Computed values

## magnesia (Fm-3m), Ni_{Mg} center, charge +1, spin 1/2, about D4h symmetry, nucleus: Mg with 6 O at 2.07 to 2.31 Å, 4.25 Å from the atom with the most spin, mean of 4 alike
PBEsol on HSE06 geometries results
remark: the isotropic part lacks core polarization
²⁵Mg isotropic hyperfine coupling constant: -0.47 MHz
anisotropic ²⁵Mg hyperfine coupling constant b (A∥ = a + 2b): -0.08 MHz